According to r²SCAN, RhPt4Cu7 [P-3m1] has an a of 2.690 angstrom and a lattice parameter c of 25.27 angstrom.
At the r²SCAN level, I substituting for Se in Pb3S2Se [C2/c] (1 in 6) shows an a of 7.469 angstrom, a lattice constant b of 12.89 angstrom, a lattice parameter c of 7.454 angstrom, a mean dopant-site bond length (CN = 6) of 3.296 angstrom and a relative change in volume per atom of 1.675 %.
According to r²SCAN, rhombohedral Cd4Hg2SSe5 [R3, No. 146] has an a of 7.481 angstrom and a lattice parameter c of 21.15 angstrom.
According to r²SCAN, Ca substituting for Ta in Ta4N5 [I4/m] (25% Ca) has an a of 7.322 angstrom, a lattice parameter c of 4.286 angstrom, a mean dopant-site bond length (CN = 6) of 2.352 angstrom and a relative change in volume per atom of 14.29 %.
At the r²SCAN level, Sn on the Ga site in tetragonal Ga2ScY2 [P4/mbm, No. 127] (1 in 12) shows an a of 7.512 angstrom, a lattice parameter c of 4.270 angstrom, an average distance from the dopant site to its nearest neighbor of 2.699 angstrom and a relative change in volume per atom of 1.093 %.
At the r²SCAN level, orthorhombic Pb3SSe3Sn [Pmm2, No. 25] shows an a of 4.291 angstrom, a lattice constant b of 6.110 angstrom and a lattice parameter c of 8.723 angstrom.
At the r²SCAN level, Zn2GeSiN4 [I-4] shows an a of 4.501 angstrom and a lattice parameter c of 8.519 angstrom.
At the r²SCAN level, tetragonal AuBaIn2Si [I4mm, No. 107] shows an a of 4.661 angstrom, a lattice parameter c of 11.62 angstrom, a D_calc of 7.789 g/cm^3, an average nearest-neighbor distance of 2.818 angstrom and a shortest interatomic distance d_min of 2.467 angstrom.
At the r²SCAN level, O on the N site (site 2 of 3) in monoclinic Al4N3P [Pm, No. 6] (1 in 12) shows an a of 5.329 angstrom, a lattice constant b of 3.291 angstrom, a lattice parameter c of 5.706 angstrom, a mean dopant-site bond length (CN = 4) of 1.979 angstrom and a relative change in volume per atom of 0.507 %.
According to r²SCAN, Co on the Cu site in monoclinic AgCu4 [C2/m, No. 12] (1 in 24) has an a of 8.270 angstrom, a lattice constant b of 3.693 angstrom, a lattice parameter c of 5.850 angstrom, a mean dopant-site bond length (CN = 12) of 2.614 angstrom and a relative change in volume per atom of 0.146 %.
At the r²SCAN level, tetragonal CuPt5 [P4/mmm, No. 123] shows an a of 2.768 angstrom, a lattice parameter c of 11.50 angstrom, a D_calc of 19.58 g/cm^3, an average nearest-neighbor distance of 2.703 angstrom and a shortest interatomic distance d_min of 2.638 angstrom.
According to r²SCAN, vanadium on the W site in a sheet of Ag2Se4W (1 in 4) has an a of 6.005 angstrom, a geometric thickness (center to center of the outermost atoms) of 2.980 angstrom, a mean dopant-site bond length (CN = 4) of 2.317 angstrom and a ΔA_atom/A_atom of -0.799 %.